Crystal & Symmetry & Method & Remark & ΔE$_f$ [eV per atom] & expt. \\
\hline
Ti-Ru-Zn compound Ti$_3$RuZn$_2$ & P4/mmm & PBEsol & - & -0.4 & - \\
barium strontium cadmium oxide BaSr$_2$Cd$_3$O$_6$ & C2 & PBEsol & - & -1.9 & - \\
Ni-Ag-Sn compound Ni$_2$AgSn & Ama2 & PBEsol & - & 0.0 & - \\
lithium gallium diselenide & Pccm & rev-vdW-DF2 & - & -0.8 & - \\
LiZrPdAl & P-43m & LDA & doubtful: it includes the strain energy of another functional's geometry & -0.5 & - \\
Pb2Sn2SeTe3 & C2/m & r²SCAN & - & -0.4 & - \\
ordered Al$_{0.5}$Ga$_{0.5}$Te & Cm & rVV10 & - & -0.4 & - \\
indium telluride In$_5$Te$_6$ & C2/m & r²SCAN & - & -0.4 & - \\
K2SrCdSb2 & P-4m2 & LDA & doubtful: it includes the strain energy of another functional's geometry & -0.6 & - \\
Sc-Mn-Cu compound ScMnCu$_2$ & P4/mmm & MACE-MPA-0 (machine-learned potential) & doubtful: it relaxed to a cell whose proportions differ from the given one's by over 8% & 0.0 & - \\
ordered Ta$_{0.5}$Nb$_{0.5}$CoSi$_2$ & P$\bar{4}$m2 & RPA@r2SCAN & - & -0.2 & - \\
Zn$_5$MgSiO$_8$ & Immm & PBEsol & - & -1.9 & - \\
sodium cadmium chloride NaCdCl$_3$ & R$\bar{3}$ & HSE06 & doubtful: it includes the strain energy of another functional's geometry & -1.5 & - \\
Mg-La-Au-Ag compound Mg$_4$La$_2$AuAg & Pm & PBEsol & - & -0.4 & - \\
tellurium(IV) oxide & P$\bar{4}$2$_1$m & SevenNet-l3i5+D3(BJ) (machine-learned potential) & doubtful: it relaxed to a cell whose proportions differ from the given one's by over 8% & -1.1 & TeO2 (P41212): formation enthalpy = -77.3 kcal/mol (298 K) \\
GeSnSeTe & P63mc & LDA & doubtful: it includes the strain energy of another functional's geometry & 0.0 & - \\